First-principles data

compound, space group, case, theory, remark, result
ZnInGaO4, R3m, "Ti on Ga's site, ordered model, charge +1, no free-carrier scattering, 1e20 defects/cm³", PBEsol (partly with r2SCAN force constants) + T-matrix and Boltzmann transport, "the same calculation in r2SCAN missed its lab check on dopants that give free carriers; the defect's scattering is probably a little low; the real, disordered material conducts heat much less well", average phonon-defect scattering rate at 0.5 THz 0.0052 ns⁻¹; average phonon-defect scattering rate at 1 THz 0.071 ns⁻¹; average phonon-defect scattering rate at 1.5 THz 0.32 ns⁻¹; average phonon-defect scattering rate at 2 THz 1.1 ns⁻¹; average phonon-defect scattering rate at 3 THz 20 ns⁻¹; average phonon-defect scattering rate at 4 THz 16 ns⁻¹
interstitial O in amorphous In-Ga-Zn oxide (In:Ga:Zn = 3:1:2), -, "at a site where it rests at charge 0 as a peroxide ion, with O bonded to Ga at 1.86 Å, In at 2.27 Å, and O bonded to Zn at 2.02 Å, In at 2.32 Å", DD-PBE0, "a learned potential made the glass; not checked against measurements, and a related check on crystals missed; a single hole may be bound too weakly; one site in one model", effective correlation energy U_eff -0.95 eV